Simulation summary

Formula & Symmetry & System & Method & Remark & Result \\
\hline
Sr2La2O5 & C2/c & temperature: 600, bands: hse06, carriers: electrons, doping: 19 & strained cells' stresses (r2SCAN) & - & longitudinal elastic constant supplied to AMSET 124 GPa \\
Mg4ZnSe5 & R3m & - & r2SCAN+rVV10 & - & theoretical density 3.66 g/cm3; decomposition energy ΔEd (compound minus competing phases) 30 meV per atom; cohesive energy 3.56 eV per atom \\
Mg8V5O16 & C2/m & - & r2SCAN+U & the magnetic order is undecided & net spin moment 0.00 μ_B/atom \\
Al2CO & Pna2_1 & - & r2SCAN+rVV10 & - & bulk modulus K 167 GPa \\
ordered Mg0.5Hg0.5GeP2 & I-4 & - & r2SCAN+rVV10 & - & theoretical density 4.67 g/cm3; decomposition energy ΔEd (compound minus competing phases) 48 meV per atom; cohesive energy 3.31 eV per atom \\
Mg2HfZr2(001) & I4/mmm & - & r2SCAN & - & work function φ 3.00 eV \\
AgBiW2O8 & C2/m & - & r2SCAN & - & calculated Kane energy EP of the lowest direct interband transition 0.17 eV \\
Sc3SbSe2 & C2/c & wavelength: 633, thickness: 10 & PBEsol, for the best-conducting or the mean polarisation & above a zero of ε1 at 1.31 eV that is too damped to count & energy ħω_pl of the lowest plasma resonance (highest-conductivity or mean polarisation) 17.01 eV \\